| Formula | Case | Functional | Remark | Result |
|---|---|---|---|---|
| Ir(111)-(2×2) with 0.25 ML of O in fcc sites | Ru atom (in C7H9Ru; bonded to 5 C, and to O and 3 Ir of the surface) of the adsorbed product of the step Ru(EtCp)2 → Ru(EtCp)* + EtCp*, adsorbed at a surface density of 0.98 × 10¹⁴ per cm² | PBEsol ΔSCF on r2SCAN+rVV10 geometries | not checked against measurements; the product may have lower forms; less sure for a transition metal in a compound | core-level Ru 3d5/2 binding-energy shift (relative to Ru bonded to 10 C in gaseous Ru(EtCp)2, after adding the adsorbate-free surface's work function) 0.23 eV |
| α-Al2O3 (0001) (hydroxylated, bridging OH: 15.3 nm⁻²) | Ru atom (in C5H5Ru; bonded to 5 C, and to 3 O of the surface) of the adsorbed product of the step O-H* + RuCp2 → O-Ru(C5H5)* + CpH, adsorbed at a surface density of 0.73 × 10¹⁴ per cm² | HSE06 ΔSCF on r2SCAN+rVV10 geometries | not checked against measurements; the product may have lower forms; less sure for a transition metal in a compound | core-level Ru 3d5/2 binding-energy shift (relative to Ru bonded to 10 C in gaseous RuCp2) -0.78 eV |